| compound | symmetry | functional | result |
|---|---|---|---|
| tetragonal PuOBr | P4/nmm | r2SCAN+U | field gradient Vzz (O) -0.96 ×10²¹ V/m²; field gradient's asymmetry (O) 0.05; quadrupole coupling size (O) 0.594 MHz; highest NQR line (O) 0.178 MHz; field gradient Vzz (Br) -5.92 ×10²¹ V/m²; field gradient's asymmetry (Br) 0.25 |
| Cs4ZnS3 | P21/c | r2SCAN+rVV10 | field gradient Vzz (Zn) 15.9 ×10²¹ V/m²; field gradient's asymmetry (Zn) 0.04; quadrupole coupling size (Zn) 46.9 MHz; highest NQR line (Zn) 14.1 MHz |
| rhombohedral LiTbSe₂ | R3̄m | DFT-r2SCAN | field gradient Vzz (Li) 0.016 ×10²¹ V/m²; field gradient's asymmetry (Li) 0.00; quadrupole coupling size (Li) 0.015 MHz; highest NQR line (Li) 0.008 MHz; field gradient Vzz (Se) -0.37 ×10²¹ V/m²; field gradient's asymmetry (Se) 0.00 |
| tetragonal ordered In₀.₈Ga₀.₂ | P4/nbm | DFT-r2SCAN | field gradient Vzz (In) 2.22 ×10²¹ V/m²; field gradient's asymmetry (In) 0.14; quadrupole coupling size (In) 41.5 MHz; highest NQR line (In) 6.90 MHz; field gradient Vzz (Ga) 0.87 ×10²¹ V/m²; field gradient's asymmetry (Ga) 0.00 |
| monoclinic EuAu₂(SO₄)₄ | C2/m | DFT-r2SCAN | field gradient Vzz (S) 3.14 ×10²¹ V/m²; field gradient's asymmetry (S) 0.93; quadrupole coupling size (S) 5.28 MHz; highest NQR line (S) 3.00 MHz |
| orthorhombic K₃LiP₂O₇ | C222₁ | DFT-r2SCAN | field gradient Vzz (Li) 0.079 ×10²¹ V/m²; field gradient's asymmetry (Li) 0.72; quadrupole coupling size (Li) 0.076 MHz; highest NQR line (Li) 0.041 MHz; field gradient Vzz (P) 6.60 ×10²¹ V/m²; field gradient's asymmetry (P) 0.13 |
| Co2FeGa | P4/mmm | DFT-r2SCAN | field gradient Vzz (Ga) -1.84 ×10²¹ V/m²; field gradient's asymmetry (Ga) 0.00; quadrupole coupling size (Ga) 7.59 MHz; highest NQR line (Ga) 3.80 MHz |
| trigonal ZrCu₈In₃ | P3m1 | DFT-r2SCAN | field gradient Vzz (Zr) -4.43 ×10²¹ V/m²; field gradient's asymmetry (Zr) 0.00; quadrupole coupling size (Zr) 18.9 MHz; highest NQR line (Zr) 5.66 MHz |
| monoclinic Cu₂RhSe₂S | C2/m | DFT-r2SCAN | field gradient Vzz (Rh) -1.96 ×10²¹ V/m²; field gradient's asymmetry (Rh) 0.90; field gradient Vzz (S) -6.99 ×10²¹ V/m²; field gradient's asymmetry (S) 0.04; quadrupole coupling size (S) 11.7 MHz; highest NQR line (S) 5.87 MHz |
| PdCu7Zn4 | P-1 | DFT-r2SCAN | field gradient Vzz (Pd) 2.43 ×10²¹ V/m²; field gradient's asymmetry (Pd) 0.56; quadrupole coupling size (Pd) 38.8 MHz; highest NQR line (Pd) 11.0 MHz |
| hexagonal HfI₃ | P6₃/mcm | r2SCAN+rVV10 | field gradient Vzz (Hf) -23.9 ×10²¹ V/m²; field gradient's asymmetry (Hf) 0.00; quadrupole coupling size (Hf) 1950 MHz; highest NQR line (Hf) 418 MHz; field gradient Vzz (I) -19.4 ×10²¹ V/m²; field gradient's asymmetry (I) 0.90 |
| LaCuSi3 | Cmmm | DFT-r2SCAN | field gradient Vzz (La) 1.91 ×10²¹ V/m²; field gradient's asymmetry (La) 0.78; quadrupole coupling size (La) 9.50 MHz; highest NQR line (La) 1.90 MHz; field gradient Vzz (Cu) -0.87 ×10²¹ V/m²; field gradient's asymmetry (Cu) 0.55 |
| alpha-quartz BeF₂ | P3₁21 | DFT-r2SCAN | field gradient Vzz (Be) 0.036 ×10²¹ V/m²; field gradient's asymmetry (Be) 0.64; quadrupole coupling size (Be) 0.046 MHz; highest NQR line (Be) 0.025 MHz; field gradient Vzz (F) 10.0 ×10²¹ V/m²; field gradient's asymmetry (F) 0.23 |
| orthorhombic TiCu₅ | Cmmm | DFT-r2SCAN | field gradient Vzz (Ti) 1.89 ×10²¹ V/m²; field gradient's asymmetry (Ti) 0.03; quadrupole coupling size (Ti) 11.3 MHz; highest NQR line (Ti) 2.42 MHz |
| rhombohedral K₄BaF₆ | R3̄c | DFT-r2SCAN | field gradient Vzz (Ba) -4.67 ×10²¹ V/m²; field gradient's asymmetry (Ba) 0.00; quadrupole coupling size (Ba) 26.7 MHz; highest NQR line (Ba) 13.3 MHz; field gradient Vzz (F) -1.69 ×10²¹ V/m²; field gradient's asymmetry (F) 0.32 |
| Rb2PdRh2S4 | Fmmm | DFT-r2SCAN | field gradient Vzz (S) 5.44 ×10²¹ V/m²; field gradient's asymmetry (S) 0.56; quadrupole coupling size (S) 9.13 MHz; highest NQR line (S) 4.80 MHz |